At the r2SCAN level, the (0 1 0) facet of Cs2PbBrI3 [Immm] (d_slab = 9.3 Å) shows an EA of 3.07 eV. According to HSE06+D3, an atomically thin sheet of ZrSSe [Pmn21] (number of layers: 2) has an EA of 5.04 eV. According to PBEsol, the (0 1 0) facet of AgInHfS3 [Cmcm] (d_slab = 7.5 Å) has an EA of 4.09 eV. At the r2SCAN+rVV10 level, the (0 1 0) facet of Cu2ZnSiSSe3 [Cm] (d_slab = 3.8 Å) shows an EA of 3.58 eV. According to HISS, the (0 0 1) facet of NaScGe2O6 [C2/c] (d_slab = 10.7 Å) has an EA of 3.25 eV. At the PBEsol level, the (1 1 0) facet of half-Heusler NaCdAs (d_slab = 4.6 Å) shows an EA of 2.82 eV. According to LDA, the (010) surface of ZnGaSnSb3 [Imm2] (8.9 Å film) has an EA of 4.46 eV. At the PBEsol level, a (101)-oriented film of calcium dichloride (CaCl2) (≈14 Å thick, Cl → Br substitution at the outermost Cl sites) shows an EA of 2.43 eV. According to r2SCAN+D3(BJ)-ATM, an atomically thin sheet of InSbS3 [C2/m] (1-layer slab) has an EA of 4.51 eV. According to r2SCAN, the (10-10) facet of FrMnBr3 [P63/mmc] (d_slab = 19.8 Å) (remark: not the ground state) has an EA of 2.64 eV. At the PBEsol level, a (001)-oriented film of cesium tetrahydroborate (CsBH4) (thickness t ≈ 14 Å (ordered-cell indices)) shows an EA of 1.06 eV. According to PBEsol, the (100) surface of Zn2SnGeAs4 [I-4] (11.5 Å film) has an EA of 4.55 eV. At the HSE06 level, the (1 0 0) facet of MgCdSSe [Pmn21] (d_slab = 4.2 Å) shows an EA of 3.18 eV. According to vdW-DF2, the (11-20) facet of SrCrF6 [R-3m] (d_slab = 7.1 Å) has an EA of 7.36 eV. According to HSE06, a (100)-oriented film of copper(II) niobate (CuNb2O6) (thickness t ≈ 11 Å (ordered-cell indices)) (remark: not the ground state) has an EA of 4.08 eV. According to r2SCAN+D4, the (11-20) facet of GaAlP2 [R-3m] (d_slab = 9.6 Å) has an EA of 4.25 eV.